Calculated properties

r²SCAN+rVV10 gives tetragonal Bi4La4O3S8F in I-42m, tetragonal a D_calc of 6.41 g/cc, a ΔE vs. competing phases of 3 meV atom⁻¹, an E_coh per atom of 5.10 eV atom⁻¹ and a density of states at the Fermi energy of 0.19 per eV per atom.
HSE06 hybrid DFT gives rhombohedral Sn3Rb4Br12 in R-3, rhombohedral a computed energy band gap of 0.77 eV.
r²SCAN0 predicts that cubic LaCs3Cl6 in Fm-3m, cubic has a formation energy of -2.48 eV atom⁻¹.
r²SCAN+D4 predicts that monoclinic LaSBr in P21/c, monoclinic has an energy required to release solid Br of 2.44 eV per Br atom and a first-step mass loss due to Br release of 31.9 %.
r2SCAN meta-GGA predicts that La2Ru2In in P4/mbm (no spin) has an average volume per atom of 23.5 Å³ per atom.
r2SCAN meta-GGA gives Ni2TeI in P4mm a D_calc of 6.49 g/cc, a ΔE vs. competing phases of 155 meV atom⁻¹, an E_coh per atom of 3.28 eV atom⁻¹ and a density of states at the Fermi energy of 0.37 per eV per atom.
r2SCAN meta-GGA predicts that MgH(BH4) in F222 has an average volume per atom of 14.2 Å³ per atom.
DFT (PBEsol) predicts that Sm3TlC in Pm-3m has a non-f band gap (PBEsol, valence from the Hubbard-I limit) of 0.0 eV.
r²SCAN+D3 predicts that monoclinic IrTeI in P21/m, monoclinic has a formation energy of -0.22 eV atom⁻¹.
DFT (PBE) gives MoSi2-type Al2Os a formation energy of -0.54 eV atom⁻¹.
r²SCAN+rVV10 predicts that triclinic MoV2O8 in P1, triclinic has a formation energy of -2.33 eV atom⁻¹.
DFT (PBE) predicts that monoclinic Al3Mo in C2/m, monoclinic has a formation energy of -0.31 eV atom⁻¹.
r2SCAN meta-GGA gives orthorhombic CuY2O4 in Cmce, orthorhombic a D_calc of 5.80 g/cc, a ΔE vs. competing phases of 17 meV atom⁻¹ and an E_coh per atom of 6.32 eV atom⁻¹.
r²SCAN+rVV10 gives tetragonal VLiN2 in I-42d, tetragonal a formation energy of -1.02 eV atom⁻¹.
HSEsol gives cubic K3SbTe3 in P213, cubic a formation energy of -0.86 eV atom⁻¹.
r2SCAN meta-GGA gives monoclinic CuAgRbF5 in C2/c, monoclinic a computed energy band gap of 0.00 eV.
DFT (PBE) predicts that hexagonal Zr5Sb3 in P63/mcm, hexagonal has a formation energy of -0.68 eV atom⁻¹.
r²SCAN+rVV10 gives MoBr3 in P63/mcm a computed energy band gap of 1.83 eV.
r²SCAN+rVV10 gives monoclinic Y2Lu4O9 in C2/m, monoclinic a magnetic moment of 0.00 μB/atom.
r2SCAN meta-GGA predicts that monoclinic Fe2MgAg2S5 in Cm, monoclinic has a maximum local magnetic moment of 3.42 μB, a μ_0M of 0.00 T and a ferromagnetic stabilization energy relative to the lowest competing magnetic order of -391 meV per magnetic atom.
r²SCAN+rVV10 gives orthorhombic Nd(OH)3·2H2O in Pnma, orthorhombic a D_calc of 3.58 g/cc and a ΔE vs. competing phases of 13 meV atom⁻¹.
r²SCAN+U predicts that tetragonal FeKCs2F6 in P4/mmm, tetragonal has a magnetic moment of 0.00 μB/atom.
DFT (PBE) predicts that Na9(N3)I8 in P-31m has a formation energy of -1.02 eV atom⁻¹.
DFT (PBE) predicts that orthorhombic ReMg2LiN4 in Pmn21, orthorhombic has an average volume per atom of 12.9 Å³ per atom.